Computed values

Calculations on a C atom (bonded to 2 C, and to 2 Ru of the surface) of intact adsorbed 3-hexyne on Ru(0001) surface with a monolayer of hydrogen adsorbed at fcc hollow sites (coverage 0.99 per nm²) with RPBE ΔSCF on r2SCAN+rVV10 geometries (remark: its lab check passed, but had no case like this; at best metastable, as a reacted form is lower; a bond of the surface opens) yield a core-level C 1s binding energy (from the Fermi level, calibrated to one measured line) of 283.78 eV.

With PBEsol ΔSCF on r2SCAN+rVV10 geometries, we obtain for a C atom (in a molecule with no bond to the surface; bonded to 2 H, N and C; one of 4 alike) of intact adsorbed Zr(NEtMe)4 on amorphous SiO2 with 4.1 OH per nm² (coverage 0.69 per nm²) (remark: its lab check passed, but had no case like this; one small patch, and a learned potential made the glass; the surface is metastable, as it has a lower form; at best metastable, as a reacted form is lower) a core-level C 1s binding energy (from the vacuum level of the adsorbate-free surface, calibrated to one measured line) of 290.87 eV.

With PBEsol ΔSCF on HSE06 geometries, we obtain for the mean line of the regular C atoms inside the 4H-SiC in a stack of SiO2/4H-SiC (polar faces, model 2) (remark: one small model of the interface) a core-level C 1s binding energy (from the valence band maximum of 4H-SiC, calibrated to one measured line) of 282.26 eV.

With PBEsol ΔSCF on r2SCAN+rVV10 geometries, we obtain for a C atom (in C4H12NSi; bonded to 3 H and C; one of 2 alike) of reacted SiH3(NEt2) (split into C4H12NSi (on Co and Si) and H (on Co and Si)) on CoSi2(111) without adsorbates, its outer trilayer consisting of one Co plane between two Si planes (coverage 0.91 per nm²) (remark: its lab check passed, but had no case like this; other products may be lower) a core-level C 1s binding energy (from the Fermi level, calibrated to one measured line) of 284.72 eV.

With RPBE ΔSCF on r2SCAN+rVV10 geometries, we obtain for a C atom (bonded to 3 H and C; one of 6 alike) of gaseous tris(acetylacetonato)cobalt (Co(acac)3) (isolated molecule) a core-level C 1s binding energy (from the vacuum level, calibrated to one measured line) of 290.26 eV and a core-level C 1s binding-energy shift (relative to C bonded to 4 H in gaseous CH4) of -0.58 eV.

With PBEsol ΔSCF on r2SCAN+rVV10 geometries, we obtain for a C atom (in C11H24N3Zr; bonded to H, 2 C and Zr; one of 5 alike) of reacted ZrCp(NMe2)3 (turned into C11H24N3Zr (with H from the slab, on Ga and O)) on amorphous InGaZnO4 surface at a coverage of 6.9 OH per nm² (coverage 0.86 per nm²) (remark: its lab check passed, but had no case like this; one small patch, and a learned potential made the glass; the surface is metastable, as it has a lower form; other products may be lower) a core-level C 1s binding energy (from the vacuum level of the adsorbate-free surface, calibrated to one measured line) of 289.80 eV.

With r2SCAN ΔSCF on r2SCAN+rVV10 geometries, we obtain for a C atom (bonded to 3 H and Al; one of 2 alike) of intact adsorbed AlHMe2 on hydroxyl-terminated α-Al2O3(0001) at a bridging OH coverage of 15.3 nm⁻² (coverage 0.73 per nm²) (remark: its lab check passed, but had no case like this) a core-level C 1s binding energy (from the vacuum level of the adsorbate-free surface, calibrated to one measured line) of 287.61 eV.

With r2SCAN ΔSCF on r2SCAN+rVV10 geometries, we obtain for a C atom (bonded to 3 H and Al) of intact adsorbed AlMe3 on clean Rh(111) (coverage 1.01 per nm²) (remark: its lab check passed, but had no case like this) a core-level C 1s binding energy (from the Fermi level, calibrated to one measured line) of 283.25 eV.